First-principles data

half-Heusler LiMgP [F-43m] by a learned potential, quasi-harmonic to first order, on a structure that the potential relaxed and DFT didn't => αc (300 K, MLIP) 14.3 ppm/K
Pt2Si [I4/mmm] by a learned potential, quasi-harmonic to first order, on a structure that the potential relaxed and DFT didn't => αc (300 K, MLIP) 16.6 ppm/K
alpha-silver gallate [R-3m] by a learned potential, quasi-harmonic to first order, on a structure that the potential relaxed and DFT didn't => αc (300 K, MLIP) 4.2 ppm/K
CuGaTe4Zn2 [I-42m] by a learned potential, quasi-harmonic to first order, on a structure that the potential relaxed and DFT didn't => αc (300 K, MLIP) 6.1 ppm/K